At the optB88-vdW//rev-vdW-DF2 level, the elementary step O2* → 2O* on Rh(111) in the presence of 2.0 CH2CHCH2* per nm² (surface cell area 1.01 nm²) (remark: the same calculation in rev-vdW-DF2 missed its lab check on clean surfaces' barriers; any barrier to entering the layer is left out) shows an E_a,app (from the gas-phase reactant) of -1.84 eV.